With HSE06+D3, we obtain for Li2BiSbS2Cl4 (space group Amm2) a calculated minimum direct band gap of 2.899 eV and a 50th-percentile optical transition energy of 6.534 eV.
With r2SCAN, we obtain for V5B6 (space group Cmmm) (+2.4% (001) biaxial strain) an average DOS within approximately ±0.4 eV of the Fermi level of 0.374 states/eV per atom, a strain energy of 20.07 meV per atom and a mean biaxial stress (tension positive) of 14.94 GPa.
With r2SCAN, we obtain for WCr2PtC (space group P4/mmm) a unit-cell edge length a of 3.943 Å, a unit-cell parameter c of 4.077 Å, a mass density of 12.96 g/cm^3, a nearest-neighbor distance averaged over all atoms of 2.148 Å, a d_min(C–first shell) of 1.972 Å and a longest C bond length in the first coordination shell of 2.038 Å.
Calculations on Na2YSbTe4 (space group P2/m) with PBEsol (remark: without LO-TO splitting) yield a highest Γ-point phonon frequency of 180 cm-1.
With PBEsol, we obtain for PuPt (space group Pm-3m) a formation enthalpy of -0.82 eV atom⁻¹.
With PBEsol, we obtain for Cu3AuSn6 (space group R-3m) a formation enthalpy of -0.06 eV atom⁻¹.
With r²SCAN+rVV10, we obtain for VPtTe4 (space group P2/m) (in the TaPtTe4 lattice) a net spin moment of 0.29 Bohr magnetons per atom.
Calculations on NaMoIn2F6 (space group P4/mmm) (ordering with P4/mmm symmetry, 67% of pairs unlike) with HSE06 yield an atomic volume of 16.5 Å³/atom.
With WC, we obtain for Hg2Zn4SeTe5 (space group P3m1) an atomic volume of 29.0 Å³/atom.
Calculations on Ba3O (space group Cmme) with MACE-MPA-0 (machine-learned potential) yield a bulk elastic modulus of 9 GPa.
Calculations on RbBe4As3 (space group P4/mmm) with BEEF-vdW yield a calculated electronic band gap of 0.66 eV.
Calculations on LaSeO (space group Cmce) (in the LaSO lattice) with HSE06 yield a calculated minimum direct band gap of 2.378 eV and a 50th-percentile optical transition energy of 6.650 eV.